crystal & space group & system & functional & remark & result \\
\hline
zinc-blende CdTe & F-43m & Ni on Cd's site & DD-RSH-CAM & - & shortest Ni–Te bond length, q = 0 2.70 Å; distance of the Ni atom from the lattice site, charge 0 0.07 Å \\
PtAl & P213 & free-standing 1.22 nm thick (100) film, 10 atomic layers, both faces Al/Pt-terminated and cut 0.92 Å above the next Al/Pt layer, with 4.2 O atoms/nm² adsorbed in an ordered layer on the top face, 300 K, current along the more conductive in-plane <100> axis & PBEsol + non-self-consistent spin-orbit coupling on rescaled r2SCAN geometries & not checked against measurements & ballistic electrical conductance per unit transverse length 3.66 G₀/nm; specific ballistic conductance G$_b$/A 0.233 ×10¹⁵ S/m²; ballistic G/A as a fraction of the bulk value 1.18; electrical conductivity normalized to the bulk value for the same constant relaxation time 0.841; G$_{bal}$/G$_{bal}$,clean along the same crystal direction 0.786 \\